First-principles data

gaseous GaC2H8N in the saturated vapor over solid Ga3(NMe2)3H6, molecular crystal, space group P21/c, 4 formula units per primitive cell | r2SCAN+rVV10//rev-vdW-DF2 (remark: the same calculation in rev-vdW-DF2 missed its lab check on differences between like compounds; melting and decomposition are ignored) | equilibrium mole fraction at the temperature corresponding to a vapor pressure of 1 mmHg 1.5e-06
AlH3(N(CH3)3) adsorbed on Al-terminated RuAl(100) precovered with 2.5 acac per nm², 1.61 nm² cell, acac: acetylacetonate | rev-vdW-DF2 (remark: this method missed its lab check on clean surfaces; the clean surface's cell may differ in width) | coverage-induced change in adsorption energy from the clean surface (positive if weaker) 0.36 eV
hydroxylated α-Al2O3(0001) (15.3 bridging OH/nm²), C atom (in a molecule with no bond to the surface; bonded to 3 H and C; one of 2 alike) of intact adsorbed iPrOH, coverage 0.73 per nm² | PBEsol ΔSCF on r2SCAN+rVV10 geometries (remark: not checked against measurements) | core-level C 1s binding-energy shift (relative to C bonded to 3 H and C in gaseous iPrOH) -1.00 eV
commensurately strained Al0.5Ga0.5N epilayer on GaN(0001), interface 2, the N face, (000-1), of GaN against Al0.5Ga0.5N | HISS (remark: the alloy is an ordered stand-in; the same calculation in HSE06 missed its lab check) | valence band offset (VBM of GaN less that of Al0.5Ga0.5N) 0.39 eV
non-crystalline SiOₓ of composition x = 1.5 (Si44O66 cell), reaction Si-Si + HF → Si-F + H-Si of one molecule with one Si-Si bond, at one 2.33 Å bond picked for a low transition state, with the attacked Si bonded to 2 O and 2 Si, and the leaving Si to 2 O and 2 Si at angles of 101°, 111° and 122° to the bond | transition-state theory on r2SCAN+rVV10 (remark: not checked against measurements; the glass is a bond-switching model; the highest of 2 saddles; no tunnelling or back reaction) | log10 of the frequency factor in s⁻¹ at 900 °C, zero-point term included 12.7
Ge [Fd-3m], under a constant hydrostatic pressure of 8 GPa, in shear on (111) along [11-2], other stresses relaxed, stress and strain counted from the hydrostatic state | GGA-PBEsol | true (Cauchy) shear stress when sheared by 1.4% 0.60 GPa | true (Cauchy) shear stress when sheared by 3.5% 1.44 GPa | true (Cauchy) shear stress when sheared by 7% 2.58 GPa | true (Cauchy) shear stress when sheared by 10.5% 3.38 GPa | true (Cauchy) shear stress when sheared by 14% 3.81 GPa | true (Cauchy) shear stress when sheared by 17.5% 4.08 GPa
O vacancy with added N near the amorphous Al2O3/amorphous InGaZnO4 interface, 6.4 Å into the amorphous InGaZnO4 from interface 1 | HISS (remark: one site in one model; the glass itself may hold the carrier; includes a wider rearrangement of the stack; the same calculation in HSE06 missed its lab check) | E_t − E_v (+2/-1), a-InGaZnO4 2.94 eV
δ-Pd2Al3 | r²SCAN (remark: not checked against measurements) | ρ₀λ product along a (constant mean free path approximation) 12.9 ×10⁻¹⁶ Ω m² | ρλ along the c axis at constant λ 19.6 ×10⁻¹⁶ Ω m² | orientation-averaged ρ₀λ figure of merit in the constant-mean-free-path approximation 14.6 ×10⁻¹⁶ Ω m²
gaseous Rh(NMe2)2, name: bis(dimethylamido)rhodium | binary-encounter-Bethe (BEB) theory on Hartree-Fock orbitals with an ωB97M-V threshold (remark: not checked against measurements; its ionization threshold is unsure; Hartree-Fock's electronic state may differ from DFT's) | total electron-impact ionization cross section at the peak 21.0 Å² | electron energy at which the ionization cross section peaks 78 eV
aqueous conversion of [Hg(NH3)(OH)(H2O)2]⁺ (distorted seesaw, singlet) to [Hg(NH3)(OH)(H2O)]⁺ (T-shaped, singlet), balanced by liquid water | r2SCAN-D4/SMD//B3LYP-D4 with no outer waters (remark: not checked against measurements) | standard ΔG at 25 °C -2.5 kJ/mol
third intermediate in the aqueous cleavage of the Ti-N bond of Ti(OH)3-NH2 (a cluster model of the oxidised surface of a nitride of Ti) by H2O2 (keeping its O-O bond), 3 further explicit waters, etchant at 1 mol/L, a path on which the metal first binds the new group; at this point: with the bond whole and a new group other than water on the metal | ωB97M-V/SMD//B3LYP-D4 | WBI of the Ti–N bond to the leaving group 0.37 | IAO atomic charge at the Ti centre 1.46 e | leaving N atom charge (IAO) -0.77 e
gaseous SiN⁺, triplet, cation of: silicon mononitride | ωB97X-D3(BJ) | charge on the Si atom from Hirshfeld population analysis (HPA) 0.98 e | charge on the N atom from Hirshfeld population analysis (HPA) 0.02 e | Si Hirshfeld spin population 0.36 | N Hirshfeld spin population 1.64